First-principles data

MgCu2SiSeTe3 (Cm), +0.75% biaxial strain in the (001) plane; HISS; calculated band gap 2.03 eV
Li2GeF6 (P-31m); SevenNet-0 (machine-learned potential); formation energy -2.68 eV/atom
ordered Ta0.5Nb0.5CoSi (P-4m2, No. 115), (001) plane strained biaxially by +1.5%, remaining dimensions unchanged; WC; energy relative to the unstrained cell 9.749 meV/atom; mean in-plane stress, positive in tension 6.970 GPa
Au2GeSe3 (Imm2, No. 44); r²SCAN; density of states within about 0.2 eV of the Fermi level 0.259 states/eV per atom
NaMoCl6 (R-3); vdW-DF; volume 25.8 Å³/atom
ordered Sc4ZrZn0.5Hg0.5 (I4/mmm, No. 139), uniaxial strain ∥ [110]: +1%; r²SCAN; lattice constant a 4.620 Å; lattice constant c 26.04 Å; density 4.828 g/cm³; mean distance to the nearest neighbour 3.076 Å; shortest distance from Zn to its first shell of neighbours 2.958 Å; longest distance from Zn to its first shell of neighbours 3.279 Å
Ba4N2HBr (R-3m, No. 166), under biaxial strain of -0.75% in the (0001) plane; r²SCAN; strain normal to the (0001) plane 0.524 %
B7P2As3Sb2 (R3m, No. 160); r²SCAN; volume 14.3 Å³/atom